Simulation summary

r²SCAN gives CN<sub>2</sub>Na<sub>2</sub> (C2/m) a magnetization M of 0.00 μ_B/atom. r2SCAN+rVV10 gives double perovskite Ca<sub>3</sub>O<sub>6</sub>W an elongation of the equilibrium crystal habit of 1, a flatness of the equilibrium crystal habit of 1.06, an area fraction of the dominant facet family in the Wulff shape of 19 %, a mean surface energy of the equilibrium morphology of 1.35 J m⁻², a formation energy E<sub>f</sub> of 5 nm NPs of -2.974 eV atom⁻¹ and a sphericity (Wulff construction) of 0.95. HSE06 gives LiMgNaSiTe<sub>4</sub> (P2<sub>1</sub>/m) a magnetization M of 0.00 μ_B/atom. r2SCAN+U predicts that Ho5Mn2O12 (C2/m) has an enthalpy of formation of -3.29 eV atom⁻¹. PBE0 predicts that the lithium barium strontium oxide LiBa<sub>23</sub>Sr<sub>6</sub>O<sub>30</sub> (P1) (remark: the magnetic order is undecided) has a magnetization M of 0.02 μ_B/atom. HSE06 predicts that Rb2Hf2O5 (C2/m) has a calculated band gap of 5.14 eV. HSE06+D3 predicts that AsCs<sub>2</sub>Se<sub>2</sub> (C2/m) has a calculated band gap of 2.28 eV. r²SCAN gives the (131) face of sodium lithium rhodium oxide NaLi<sub>3</sub>Rh<sub>2</sub>O<sub>6</sub> (C2/m) a surface formation energy of 1.02 J m⁻². r²SCAN gives the titanium ruthenium oxide TiRu<sub>2</sub>O<sub>6</sub> (Cmmm) an enthalpy of formation of -1.87 eV atom⁻¹. r²SCAN predicts that the yttrium gallium telluride Y<sub>4</sub>GaTe<sub>3</sub> (P4<sub>1</sub>22) has a magnetization M of 0.00 μ_B/atom. r2SCAN+rVV10 gives the lanthanum thorium carbide LaThC<sub>2</sub> (R-3m) a bulk elastic modulus of 116 GPa. r2SCAN+U+rVV10 predicts that Cu2Si4O9 (P21/c) has an enthalpy of formation of -2.52 eV atom⁻¹. r2SCAN+rVV10 gives CrO<sub>8</sub>SiW (C222<sub>1</sub>) a ρ of 3.84 g/cm³, an E<sub>hull</sub> (compound itself excluded from the hull) of 84 meV per atom and a crystal binding energy relative to isolated atoms of 5.83 eV atom⁻¹. r2SCAN+rVV10 gives O<sub>6</sub>P<sub>2</sub>Ru (C2/c) an enthalpy of formation of -1.86 eV atom⁻¹. r²SCAN predicts that the molybdenum gallium silicide Mo<sub>3</sub>GaSi<sub>5</sub> (Fmm2) has an enthalpy of formation of -0.38 eV atom⁻¹. r²SCAN gives Ga2ZrSe2S2 (R3m) a ρ of 4.33 g/cm³, an E<sub>hull</sub> (compound itself excluded from the hull) of 2 meV per atom and a crystal binding energy relative to isolated atoms of 4.35 eV atom⁻¹. r²SCAN gives KTi8O8N4 (P-3m1) an average volume per atom of 13.1 Å³/atom. r2SCANh predicts that the lead hafnium zirconium oxide Pb<sub>5</sub>Hf<sub>4</sub>ZrO<sub>15</sub> (R3c) has a magnetization M of 0.00 μ_B/atom. r2SCAN+D4 predicts that Sb<sub>5</sub>Te (C2/m) has a ρ of 6.36 g/cm³, an E<sub>hull</sub> (compound itself excluded from the hull) of 57 meV per atom and an electronic DOS g(E<sub>F</sub>) of 0.19 per eV per atom. r²SCAN predicts that CsSr2GdSn12O16 (P3) has an average volume per atom of 19.1 Å³/atom. r²SCAN predicts that the Ca-Pd-Al compound CaPd<sub>4</sub>Al (Cmmm) has an elastic shear modulus of 45 GPa and an E of 119 GPa. r2SCAN+rVV10 gives the lithium silver fluoride LiAgF<sub>6</sub> (P-31c) an enthalpy of formation of -1.44 eV atom⁻¹. r²SCAN gives the Co-Ni compound Co<sub>2</sub>Ni<sub>3</sub> (P4<sub>1</sub>32) an elastic shear modulus of 87 GPa and an E of 230 GPa. In the lab, Co0.4Ni0.6 (alloy, Fm-3m) shows a Young's modulus of 199.07 GPa (film, electrodeposited). r2SCAN+rVV10 gives a neutral S-site vacancy (V<sub>S</sub>) in AsKS<sub>2</sub>Sm<sub>2</sub> (P-3m1) (S-rich) a defect formation enthalpy ΔH<sub>f</sub> of 4.63 eV.